Relaxed structures from a DFT study of In on Al's site near the interface of amorphous Al2O3 on amorphous InGa3Zn2O8

They can include metastable forms and reference structures, such as a clean host or a free molecule. Learned potentials proposed many of the starting structures, and made any amorphous part.

A periodic cell (Al51Ga30In11O158Zn20, charge +1, net moment 1 μB), relaxed in r2SCAN:
270
Lattice="11 0 0 0 11 0 0 0 25.3497" pbc="T T T"
Ga 8.332 3.967 0.18
O 7.888 9.544 0.283
O 0.279 9.957 0.336
In 2.474 3.915 0.433
O 5.528 7.203 0.559
Zn 3.577 0.724 0.71
Zn 7.685 0.503 0.831
Ga 5.492 5.204 0.905
Ga 3.342 7.347 1.05
Ga 9.579 9.153 0.984
O 5.748 3.21 1.227
O 3.641 5.49 1.165
O 8.944 5.471 1.175
In 10.957 6.206 1.284
O 1.469 7.74 1.263
O 8.9 2.836 1.569
O 2.961 2.329 1.695
Zn 10.85 2.9 1.71
O 0.355 1.035 1.797
O 3.287 10.154 1.769
Zn 1.444 9.753 1.947
O 6.276 0.386 2.193
O 9.007 10.616 2.202
O 0.745 4.476 2.343
O 9.817 7.84 2.365
Ga 6.002 2.117 2.638
O 5.963 5.567 2.738
Zn 8.251 6.467 2.736
O 3.922 7.836 2.778
O 7.139 8.07 2.845
Ga 10.319 0.416 3.221
Zn 8.609 3.754 3.217
Ga 5.592 7.311 3.381
Ga 2.796 2.035 3.472
Ga 3.856 9.904 3.481
In 7.28 10.039 3.469
O 0.385 9.852 3.638
O 7.267 2.495 3.931
O 4.619 2.571 3.872
Zn 4.748 4.605 3.865
O 0.908 6.733 3.887
Ga 10.686 8.1 3.985
Ga 1.246 4.825 4.092
O 2.867 0.376 4.174
O 10.005 1.892 4.312
O 8.646 5.306 4.274
Zn 2.747 7.165 4.314
O 5.428 9.759 4.409
O 1.747 2.979 4.599
O 3.095 5.256 4.661
O 8.634 10.71 4.939
O 2.964 8.922 5.04
Ga 8.289 1.563 5.2
O 5.224 7.238 5.196
Zn 1.619 10.36 5.168
Ga 5.457 2.488 5.57
O 5.873 4.296 5.587
O 9.99 8.019 5.649
O 0.498 4.72 5.837
Zn 10.669 2.938 5.894
Ga 4.623 8.854 5.998
O 6.624 1.175 6.095
In 7.781 5.025 6.2
Zn 4.77 5.854 6.401
O 8.716 2.906 6.496
In 2.41 3.869 6.551
Zn 10.726 6.35 6.601
O 4.029 2.455 6.748
In 9.107 9.604 6.699
O 0.542 10.306 6.704
O 4.515 10.46 6.997
O 7.068 9.184 7.204
O 0.932 2.462 7.444
Ga 6.294 10.835 7.361
O 9.163 5.764 7.484
O 1.318 7.075 7.464
O 6.291 6.01 7.644
O 3.612 5.106 7.742
Zn 1.496 0.597 7.776
O 4.205 8.054 7.785
Ga 0.839 8.761 7.787
O 8.855 0.282 8.06
Ga 4.434 1.923 8.455
In 8.023 2.229 8.471
O 10.098 8.893 8.496
O 6.117 1.169 8.694
Zn 2.874 6.72 8.691
Ga 3.852 9.795 8.684
In 6.174 7.827 8.773
O 3.135 0.749 8.906
Ga 5.443 4.836 8.941
O 2.019 9.543 8.908
O 7.117 4.003 9.098
Ga 0.361 2.74 9.221
Zn 8.766 5.129 9.242
O 9.637 3.223 9.515
O 5.474 9.696 9.638
O 0.247 0.876 9.713
O 4.501 3.304 9.658
O 1.626 3.96 9.79
Ga 9.596 10.913 9.758
Ga 9.496 7.91 9.926
O 4.851 6.306 9.952
O 7.774 7.323 9.98
Zn 1.901 0.049 10.378
O 10.058 6.229 10.361
O 8.209 0.976 10.549
Zn 6.304 0.223 10.555
O 2.098 6.947 10.589
Ga 3.081 3.349 10.812
O 9.809 9.472 10.993
In 0.763 5.413 11.136
O 3.001 9.81 11.317
O 2.458 1.761 11.525
In 9.142 2.561 11.637
Zn 7.871 6.283 11.721
Ga 4.46 6.347 11.752
O 0.011 3.506 11.949
Ga 2.208 8.292 11.876
O 5.321 1.024 12.035
O 3.527 4.674 12.034
O 8.247 4.438 12.135
O 6.104 6.861 12.405
Zn 3.684 0.17 12.512
O 10.305 1.083 12.819
Ga 1.085 1.56 12.797
Ga 9.873 9.087 12.833
O 3.509 7.457 12.944
O 8.53 7.809 12.956
O 0.658 8.321 12.993
O 0.632 5.632 13.26
Ga 6.19 1.863 13.376
O 1.973 0.067 13.492
Ga 6.765 8.221 13.505
O 8.035 2.098 13.608
O 5.997 3.674 13.64
Al 0.08 4.035 13.659
O 6.593 10.015 13.739
Zn 4.111 4.113 13.752
Al 7.847 4.061 13.815
O 1.313 2.846 14.066
Al 0.727 7.039 14.26
O 9.746 10.012 14.414
Ga 9.47 0.93 14.569
O 9.581 3.992 14.575
O 7.532 5.574 14.778
Al 3.761 7.471 14.765
O 4.229 5.685 15.002
O 5.542 1.346 15.087
O 5.784 7.596 15.056
O 3.369 9.264 15.065
Al 2.014 10.453 15.116
O 2.12 6.768 15.253
O 10.366 7.272 15.321
Al 6.51 10.831 15.271
O 3.326 3.406 15.497
Al 5.906 5.766 15.589
Al 8.805 6.483 15.71
Al 1.505 2.485 15.837
O 8.106 0.335 15.89
O 10.594 1.866 15.889
Al 2.588 5.11 15.882
Al 9.98 8.986 15.916
O 2.338 0.919 16.035
O 0.706 9.643 16.044
Al 4.835 2.671 16.143
O 0.899 4.254 16.129
O 8.297 8.21 16.057
Al 9.93 3.552 16.37
O 5.876 4.099 16.448
O 5.766 9.806 16.471
Al 6.608 8.207 16.681
Al 4.103 9.346 16.683
O 8.199 2.833 16.897
O 9.087 5.161 16.895
O 4.164 7.65 17.045
O 6.772 6.361 17.13
Al 7.426 4.381 17.277
Al 8.09 1.181 17.449
O 4.403 1.906 17.634
O 2.745 5.298 17.626
O 2.99 10.161 17.666
O 1.651 2.501 17.807
Al 1.215 9.597 17.772
Al 2.775 0.99 17.909
O 10.283 9.088 18.133
O 10.399 3.427 18.213
Al 1.295 4.319 18.238
Al 2.987 6.969 18.163
O 1.512 7.933 18.225
O 6.651 0.596 18.311
O 6.927 8.546 18.407
O 9.442 0.762 18.518
O 1.007 0.173 18.604
Al 0.023 1.77 18.559
O 0.233 5.711 18.581
Al 7.355 6.847 18.85
Al 9.581 5.026 18.927
Al 10.857 7.416 18.933
O 7.633 4.711 18.999
O 9.088 6.834 19.056
Al 5.224 1.527 19.176
Al 6.503 10.068 19.335
Al 9.523 10.183 19.388
O 3.523 0.891 19.66
O 3.549 6.806 19.822
O 4.949 9.305 19.862
O 6.058 6.389 19.993
O 5.982 2.911 20.078
O 2.004 4.224 20.05
O 0.568 1.868 20.27
Al 6.328 4.649 20.338
O 8.01 9.909 20.285
Al 1.09 0.118 20.488
O 5.847 0.478 20.612
O 2.239 9.708 20.634
O 9.894 4.694 20.664
O 0.267 7.517 20.661
Al 4.993 7.723 20.685
Al 3.9 10.474 20.713
Al 3 5.481 20.84
O 10.529 10.317 20.792
Al 1.384 3.041 21.234
Al 6.64 1.86 21.444
O 4.48 4.735 21.535
Al 0.078 5.867 21.529
Al 1.802 8.126 21.56
O 7.351 4.7 21.799
O 1.843 6.237 21.931
O 6.457 8.108 21.863
O 8.349 2.239 21.952
O 3.711 8.108 21.976
Al 7.663 9.413 21.965
Al 9.007 4.055 22.089
O 2.775 2.457 22.245
O 1.122 0.375 22.283
O 0.446 3.944 22.399
O 4.015 10.919 22.518
Al 10.719 10.186 22.607
Al 4.207 3.404 22.681
O 9.21 9.068 22.749
O 5.685 2.426 22.828
O 9.852 6.112 22.775
O 7.173 10.989 22.867
Al 2.571 0.841 23.062
In 6.635 6.062 23.093
O 0.891 8.817 23.067
Al 8.486 1.241 23.451
Al 9.395 7.528 23.625
Al 4.205 8.147 23.631
Al 5.476 10.929 23.584
O 10.038 0.473 23.887
O 9.299 3.817 23.914
O 4.809 6.503 23.906
Al 0.06 4.005 24.081
O 5.479 9.26 24.204
O 7.761 7.294 24.259
O 4.092 3.541 24.431
O 2.142 0.608 24.718
O 7.57 1.908 24.819
Al 5.769 2.668 24.782
O 6.65 4.558 24.811
O 2.904 8.246 24.767
Al 1.091 8.469 24.847
O 5.121 0.966 24.934
O 0.945 5.207 25.007
O 0.521 2.64 25.112
O 10.365 7.76 25.071
Al 6.695 8.363 25.17
Al 0.439 0.8 25.263

A periodic cell (Al51Ga30In11O158Zn20, charge +1, net moment 1 μB), relaxed in r2SCAN:
270
Lattice="11 0 0 0 11 0 0 0 25.3497" pbc="T T T"
Ga 8.287 3.97 0.246
O 7.854 9.491 0.277
O 0.236 9.925 0.341
In 2.429 3.892 0.498
O 5.502 7.188 0.579
Zn 3.545 0.694 0.709
Zn 7.628 0.445 0.826
Ga 5.444 5.185 0.932
Ga 9.543 9.118 0.991
Ga 3.305 7.341 1.06
O 3.601 5.484 1.189
O 8.912 5.472 1.221
O 5.734 3.183 1.26
In 10.932 6.176 1.261
O 1.432 7.717 1.251
O 8.857 2.828 1.621
O 2.939 2.285 1.715
O 0.322 0.976 1.837
Zn 10.806 2.845 1.779
O 3.253 10.116 1.761
Zn 1.403 9.752 1.954
O 6.244 0.352 2.212
O 8.965 10.58 2.203
O 0.743 4.442 2.329
O 9.806 7.812 2.365
Ga 5.984 2.084 2.66
O 5.933 5.548 2.756
Zn 8.241 6.457 2.784
O 3.894 7.82 2.793
O 7.128 8.045 2.898
Ga 10.265 0.364 3.257
Zn 8.57 3.741 3.265
Ga 5.566 7.292 3.396
Ga 2.784 2 3.493
Ga 3.829 9.861 3.475
In 7.255 10.017 3.498
O 0.359 9.816 3.651
O 4.602 2.545 3.893
Zn 4.743 4.575 3.894
O 0.903 6.701 3.881
O 7.234 2.466 3.97
Ga 10.677 8.061 3.986
Ga 1.234 4.799 4.087
O 2.85 0.336 4.174
O 9.984 1.88 4.315
O 8.631 5.289 4.316
Zn 2.735 7.134 4.353
O 5.398 9.733 4.415
O 1.723 2.949 4.603
O 3.079 5.22 4.673
O 8.655 10.693 4.933
O 2.939 8.897 5.061
Ga 8.284 1.542 5.227
O 5.181 7.219 5.208
Zn 1.595 10.334 5.169
Ga 5.471 2.461 5.579
O 5.875 4.274 5.611
O 9.979 7.991 5.649
O 0.49 4.7 5.836
Zn 10.671 2.915 5.895
Ga 4.6 8.844 6.011
O 6.626 1.133 6.107
In 7.779 5.006 6.244
Zn 4.772 5.833 6.419
O 8.719 2.882 6.521
In 2.413 3.859 6.546
Zn 10.725 6.332 6.605
O 4.03 2.442 6.747
In 9.116 9.587 6.71
O 0.517 10.295 6.703
O 4.516 10.446 7.009
O 7.076 9.167 7.202
O 0.942 2.445 7.445
O 1.337 7.061 7.433
Ga 6.295 10.812 7.398
O 9.177 5.746 7.512
O 6.295 6.005 7.653
Zn 1.503 0.575 7.768
O 3.609 5.091 7.753
O 4.204 8.046 7.811
Ga 0.842 8.739 7.773
O 8.852 0.258 8.089
Ga 4.437 1.921 8.455
In 8.036 2.22 8.503
O 10.109 8.844 8.482
O 6.123 1.177 8.701
Zn 2.867 6.703 8.694
Ga 3.853 9.789 8.701
In 6.182 7.825 8.776
O 3.142 0.742 8.899
O 2.01 9.551 8.884
Ga 5.457 4.83 8.955
O 7.133 4.004 9.097
Ga 0.379 2.734 9.216
Zn 8.785 5.118 9.271
O 9.663 3.227 9.54
O 5.503 9.714 9.62
O 0.248 0.878 9.728
O 4.511 3.302 9.659
O 1.624 3.963 9.802
Ga 9.594 10.932 9.792
Ga 9.503 7.908 9.929
O 4.869 6.302 9.962
O 7.775 7.346 9.995
Zn 1.904 0.041 10.363
O 10.044 6.23 10.406
Zn 6.32 0.238 10.558
O 8.219 1.009 10.567
O 2.076 6.94 10.574
Ga 3.088 3.356 10.808
O 9.813 9.477 10.993
In 0.753 5.4 11.172
O 3.032 9.798 11.271
O 2.474 1.749 11.485
In 9.189 2.593 11.664
Zn 7.896 6.297 11.723
Ga 4.488 6.345 11.759
Ga 2.217 8.291 11.845
O 5.334 1.037 12.032
O 0.047 3.523 12.038
O 3.549 4.675 12.032
O 8.232 4.445 12.118
O 6.126 6.872 12.416
Zn 3.695 0.175 12.473
Ga 1.09 1.553 12.746
O 10.316 1.061 12.8
Ga 9.894 9.108 12.839
O 3.522 7.469 12.925
O 8.556 7.817 12.977
O 0.678 8.345 12.979
O 0.699 5.658 13.28
O 1.992 0.05 13.448
Ga 6.208 1.879 13.367
Ga 6.788 8.24 13.499
O 8.052 2.107 13.604
O 6.012 3.687 13.652
O 6.614 10.032 13.731
Al 0.209 4.061 13.801
Zn 4.119 4.113 13.75
Al 7.871 4.072 13.805
O 1.426 2.784 14.017
Al 0.762 7.079 14.26
O 9.762 10.032 14.423
O 9.595 3.994 14.543
Ga 9.492 0.947 14.559
Al 3.783 7.493 14.738
O 7.552 5.584 14.782
O 4.24 5.705 14.989
O 5.563 1.368 15.084
O 5.799 7.613 15.053
O 3.41 9.281 15.06
Al 2.057 10.474 15.08
O 2.15 6.823 15.266
O 10.402 7.314 15.322
Al 6.53 10.854 15.26
O 3.352 3.434 15.508
Al 5.917 5.789 15.579
Al 8.838 6.521 15.669
Al 1.573 2.502 15.791
O 0.88 4.292 15.846
O 8.121 0.363 15.883
O 10.637 1.887 15.878
Al 2.581 5.141 15.855
Al 10.008 9.024 15.934
O 2.387 0.931 16.019
O 8.316 8.232 16.043
O 0.754 9.673 16.013
Al 4.869 2.702 16.134
Al 9.967 3.584 16.322
O 5.905 4.129 16.445
O 5.791 9.829 16.462
Al 6.63 8.232 16.663
Al 4.133 9.353 16.683
O 8.245 2.871 16.865
O 9.146 5.206 16.859
O 6.803 6.381 17.128
O 4.198 7.663 17.073
Al 7.478 4.43 17.221
Al 8.098 1.223 17.43
O 4.434 1.952 17.631
O 2.703 5.298 17.609
O 1.69 2.57 17.748
Al 1.275 9.644 17.729
O 3.043 10.195 17.668
Al 2.815 1.029 17.887
O 10.283 9.14 18.06
O 10.475 3.486 18.164
Al 2.998 6.972 18.158
O 1.54 7.977 18.187
O 6.666 0.645 18.314
Al 1.345 4.327 18.381
O 6.932 8.589 18.393
O 9.459 0.8 18.485
Al 0.046 1.793 18.481
O 1.037 0.212 18.553
O 0.291 5.764 18.593
Al 7.38 6.912 18.825
Al 10.876 7.487 18.847
O 7.742 4.698 18.948
Al 9.629 5.069 18.868
O 9.118 6.879 19.002
Al 5.243 1.587 19.182
Al 6.5 10.111 19.332
Al 9.517 10.22 19.357
O 3.537 0.946 19.649
O 3.557 6.778 19.819
O 4.956 9.332 19.877
O 6.105 6.374 19.967
O 5.992 2.981 20.093
O 1.996 4.215 20.129
O 0.579 1.894 20.195
Al 6.532 4.665 20.276
O 8.009 9.937 20.271
Al 1.084 0.155 20.455
O 5.847 0.539 20.617
O 9.959 4.774 20.611
O 0.237 7.694 20.579
O 2.251 9.76 20.616
Al 5.003 7.721 20.681
Al 3.911 10.529 20.701
O 10.521 10.36 20.758
Al 2.966 5.514 20.909
Al 1.294 3.022 21.284
Al 10.961 6.101 21.383
Al 6.63 1.928 21.476
Al 1.791 8.2 21.543
O 4.38 4.822 21.717
O 7.465 4.697 21.778
O 6.434 8.12 21.834
O 1.703 6.275 21.874
Al 7.64 9.416 21.947
O 8.351 2.236 21.988
O 3.673 8.081 21.965
Al 9.184 4.057 22.12
O 1.095 0.416 22.25
O 2.7 2.503 22.315
O 0.133 3.633 22.439
O 3.992 10.95 22.51
Al 10.696 10.212 22.582
O 9.831 6.15 22.709
O 9.192 9.068 22.722
Al 4.149 3.431 22.758
O 5.653 2.473 22.853
O 7.143 10.968 22.88
Al 2.533 0.851 23.071
In 6.602 5.934 23.113
O 0.878 8.855 23.052
Al 8.455 1.214 23.464
Al 9.344 7.527 23.61
Al 4.174 8.108 23.621
Al 5.446 10.904 23.586
O 10.015 0.453 23.888
O 4.807 6.483 23.929
O 9.237 3.909 24.007
Al -0.001 3.917 24.144
O 7.713 7.254 24.218
O 5.436 9.233 24.193
O 4.054 3.502 24.509
O 2.098 0.574 24.719
O 7.547 1.874 24.841
Al 5.743 2.644 24.814
O 6.602 4.532 24.849
O 2.868 8.21 24.753
Al 1.058 8.458 24.834
O 5.099 0.937 24.941
O 0.925 5.149 24.98
O 10.336 7.731 25.045
Al 6.656 8.32 25.14
O 0.465 2.587 25.189
Al 0.399 0.761 25.291

A periodic cell (Al51Ga30In11O158Zn20, charge +2), relaxed in r2SCAN:
270
Lattice="11 0 0 0 11 0 0 0 25.3497" pbc="T T T"
Ga 8.342 3.96 0.149
O 7.882 9.522 0.312
O 0.298 9.967 0.345
In 2.511 3.935 0.401
Zn 3.584 0.738 0.711
O 5.562 7.24 0.696
Zn 7.652 0.471 0.814
Ga 5.528 5.25 0.898
Ga 3.404 7.362 1.049
Ga 9.592 9.162 0.995
O 5.751 3.211 1.22
O 3.67 5.494 1.176
O 8.95 5.48 1.16
In 10.982 6.224 1.285
O 1.505 7.749 1.275
O 8.946 2.861 1.543
O 2.954 2.35 1.688
Zn 10.899 2.929 1.683
O 0.371 1.06 1.79
O 3.303 10.174 1.785
Zn 1.465 9.738 1.952
O 6.278 0.384 2.206
O 9.017 10.624 2.206
O 0.73 4.511 2.377
O 9.844 7.838 2.376
Ga 6.013 2.125 2.63
Zn 8.284 6.46 2.743
O 5.99 5.548 2.76
O 3.93 7.854 2.808
O 7.202 8.055 2.962
Ga 10.337 0.435 3.203
Zn 8.641 3.742 3.197
Ga 5.61 7.303 3.35
Ga 2.791 2.053 3.463
Ga 3.868 9.931 3.499
In 7.294 10.047 3.481
O 0.395 9.867 3.641
Zn 4.74 4.594 3.838
O 7.284 2.504 3.919
O 4.622 2.57 3.868
O 0.933 6.754 3.936
Ga 10.701 8.117 3.995
Ga 1.249 4.858 4.117
O 2.863 0.402 4.182
O 10.014 1.898 4.31
O 8.688 5.287 4.268
Zn 2.767 7.195 4.325
O 5.438 9.799 4.432
O 1.762 3.018 4.602
O 3.132 5.281 4.726
O 8.633 10.72 4.958
O 2.981 8.95 5.063
Ga 8.293 1.571 5.196
O 5.244 7.262 5.194
Zn 1.62 10.376 5.173
Ga 5.441 2.485 5.572
O 5.86 4.294 5.585
O 10.009 8.024 5.663
Zn 10.682 2.932 5.885
O 0.501 4.73 5.87
Ga 4.649 8.884 6.006
O 6.632 1.203 6.113
In 7.774 4.99 6.158
Zn 4.741 5.87 6.347
O 8.726 2.919 6.489
In 2.41 3.867 6.575
Zn 10.722 6.36 6.611
In 9.102 9.604 6.7
O 0.545 10.316 6.711
O 4.022 2.462 6.761
O 4.532 10.479 7.021
O 7.063 9.184 7.214
O 0.927 2.47 7.448
Ga 6.316 10.85 7.376
O 9.126 5.785 7.454
O 1.318 7.073 7.477
O 6.263 6.026 7.597
O 3.645 5.128 7.739
Zn 1.489 0.606 7.786
O 4.212 8.066 7.787
Ga 0.839 8.77 7.786
O 8.831 0.285 8.059
Ga 4.433 1.914 8.462
In 8.016 2.242 8.459
O 10.095 8.893 8.489
O 6.12 1.181 8.711
Zn 2.888 6.759 8.702
Ga 3.854 9.807 8.698
In 6.174 7.839 8.785
O 3.128 0.748 8.915
Ga 5.386 4.844 8.912
O 2.023 9.531 8.919
O 7.095 4.054 9.006
Ga 0.344 2.753 9.227
Zn 8.761 5.163 9.242
O 9.616 3.247 9.502
O 0.233 0.884 9.707
O 4.494 3.306 9.657
O 5.479 9.698 9.655
O 1.631 3.959 9.777
Ga 9.58 10.924 9.755
O 4.851 6.318 9.938
O 7.794 7.248 9.938
Ga 9.501 7.908 9.921
O 10.116 6.236 10.298
Zn 1.889 0.056 10.385
O 8.202 0.995 10.546
Zn 6.3 0.232 10.572
O 2.156 6.944 10.611
Ga 3.075 3.339 10.818
O 9.777 9.475 10.98
In 0.788 5.42 11.132
O 3 9.822 11.319
O 2.444 1.759 11.532
In 9.136 2.565 11.64
Zn 7.82 6.285 11.73
Ga 4.409 6.366 11.738
O 10.999 3.519 11.929
Ga 2.206 8.312 11.892
O 5.306 1.035 12.038
O 3.509 4.677 12.028
O 8.228 4.446 12.122
O 6.064 6.892 12.378
Zn 3.679 0.17 12.53
O 10.296 1.095 12.819
Ga 1.079 1.553 12.813
Ga 9.851 9.084 12.818
O 8.497 7.815 12.932
O 3.489 7.465 12.967
O 0.638 8.319 12.976
O 0.637 5.631 13.248
Ga 6.179 1.868 13.383
O 1.961 0.06 13.499
Ga 6.734 8.232 13.5
O 8.026 2.108 13.605
O 5.987 3.681 13.634
Al 0.064 4.04 13.642
O 6.574 10.026 13.741
Zn 4.103 4.126 13.751
Al 7.835 4.066 13.811
O 1.295 2.856 14.068
Al 0.725 7.038 14.247
O 9.729 10.017 14.391
Ga 9.455 0.939 14.568
O 9.572 4.007 14.569
O 7.519 5.579 14.769
Al 3.749 7.475 14.792
O 4.219 5.687 15.007
O 5.533 1.35 15.09
O 5.782 7.597 15.057
O 3.357 9.273 15.07
Al 1.998 10.452 15.129
O 2.103 6.767 15.259
O 10.352 7.27 15.29
Al 6.499 10.834 15.279
O 3.311 3.408 15.496
Al 5.897 5.766 15.592
Al 8.798 6.476 15.701
Al 1.486 2.486 15.84
O 8.1 0.337 15.889
O 10.578 1.875 15.885
Al 2.578 5.111 15.883
Al 9.965 8.983 15.873
O 2.318 0.922 16.038
Al 4.821 2.674 16.145
O 8.298 8.206 16.058
O 0.678 9.643 16.051
O 0.884 4.256 16.152
Al 9.917 3.559 16.372
O 5.868 4.098 16.449
O 5.763 9.801 16.48
Al 6.612 8.204 16.686
Al 4.095 9.353 16.688
O 8.191 2.835 16.9
O 9.078 5.168 16.899
O 4.141 7.648 17.017
O 6.764 6.358 17.133
Al 7.416 4.382 17.285
Al 8.084 1.182 17.452
O 4.39 1.897 17.629
O 2.731 5.3 17.628
O 2.964 10.155 17.662
O 1.634 2.497 17.812
Al 1.188 9.592 17.783
Al 2.759 0.985 17.911
O 10.383 3.429 18.227
Al 1.284 4.312 18.229
Al 2.978 6.974 18.152
O 1.495 7.923 18.232
O 10.284 9.079 18.18
O 6.647 0.585 18.311
O 6.939 8.532 18.413
O 9.436 0.766 18.525
O 0.993 0.175 18.614
Al 0.012 1.773 18.572
O 0.219 5.7 18.623
Al 7.345 6.826 18.863
Al 10.842 7.414 18.939
O 7.618 4.713 19.01
Al 9.561 5.003 18.969
O 9.086 6.819 19.1
Al 5.216 1.51 19.166
Al 6.502 10.055 19.331
Al 9.52 10.192 19.4
O 3.511 0.887 19.659
O 3.554 6.813 19.805
O 4.934 9.297 19.82
O 1.993 4.223 20.03
O 6.045 6.381 20.001
O 6.002 2.872 20.065
O 0.554 1.872 20.287
O 8.008 9.923 20.291
Al 6.265 4.628 20.35
Al 1.09 0.123 20.495
O 5.819 0.443 20.61
O 2.235 9.715 20.627
O 9.875 4.659 20.714
O 0.284 7.476 20.682
Al 4.996 7.733 20.673
Al 3.914 10.472 20.712
Al 3.022 5.466 20.79
O 10.537 10.297 20.803
Al 1.412 3.037 21.227
Al 6.62 1.817 21.442
O 4.487 4.664 21.434
Al 0.103 5.797 21.587
Al 1.831 8.157 21.578
O 7.314 4.686 21.798
O 6.458 8.124 21.837
O 8.333 2.195 21.944
O 1.881 6.261 21.891
O 3.713 8.166 21.954
Al 7.665 9.413 21.966
Al 8.919 3.978 22.068
O 2.794 2.438 22.225
O 1.123 0.374 22.291
O 0.564 4.018 22.402
O 4.02 10.917 22.522
Al 10.723 10.185 22.621
Al 4.222 3.395 22.658
O 5.697 2.424 22.826
O 9.923 6.141 22.83
O 9.211 9.07 22.758
O 7.16 10.976 22.878
Al 2.581 0.838 23.061
In 6.617 6.078 23.08
O 0.903 8.82 23.074
Al 8.477 1.213 23.457
Al 4.22 8.067 23.611
Al 5.463 10.88 23.601
Al 9.396 7.54 23.651
O 4.756 6.417 23.757
O 10.037 0.466 23.892
O 9.311 3.807 23.867
Al 0.071 4.03 24.062
O 5.476 9.21 24.204
O 7.757 7.285 24.266
O 4.097 3.518 24.41
O 2.155 0.617 24.72
O 7.582 1.909 24.825
Al 5.77 2.663 24.778
O 6.664 4.564 24.812
O 2.924 8.222 24.758
O 5.142 0.946 24.942
Al 1.116 8.473 24.856
O 0.955 5.213 25.019
O 0.527 2.651 25.084
O 10.376 7.778 25.092
Al 6.683 8.335 25.2
Al 0.449 0.81 25.259
